DFT results

According to PBEsol, the (100) facet of WNbSi4 (space group C2/m) (d_slab = 8.0 Å) has a density of electronic states g(E) within roughly 0.2 eV on either side of the Fermi level of 0.604 states/eV per atom.
At the PBE level, the (010) surface of TiGeO4 (space group Cmmm) (9.8 Å film) shows a calculated band gap of 0.78 eV.
According to LDA (VWN), InGaS2 (space group R3m) has a me* of 0.13 m_e.
According to PBE, RuTiO4 (space group Cmmm) has an a of 6.547 Å, a cell length b of 6.662 Å, a unit-cell edge length c of 2.968 Å, a density ρ of 5.463 g cm⁻³, an avg. NN distance rNN of 1.972 Å and a separation of the closest pair of atoms of 1.955 Å.